DFT results

monoclinic HfO2 [P21/c], Ba on Hf's site next to a vacancy of O, charge -3, spin 1/2, on the O site with 3 Hf at a mean 2.08 Å, about C1 symmetry, nucleus: Hf with 7 O at 2.11 to 2.24 Å, 3.23 Å from the atom with the most spin
functional: PBEsol on HSE06 geometries
N↑ − N↓ in the atom's Voronoi cell: 0.087 electrons

4H-SiC [P63mc], S_C–Mg_Si pair, 4H polytype, charge +1, spin 1/2, on the quasi-cubic site of C and the quasi-cubic site of Si, about C1 symmetry, nucleus: C with 3 Si at 1.81 to 1.84 Å and 1 Mg at 2.03 Å, 3.54 Å from the atom with the most spin
functional: r2SCAN on HSE06 geometries
N↑ − N↓ in the atom's Voronoi cell: 0.143 electrons